Simulation summary

r²SCAN+rVV10 gives R-3m PtTe(0001) on F-43m BAs(111)B (remark: this method failed a lab check: work of separation) an ideal work of separation (W_sep) of 0.75 J/m².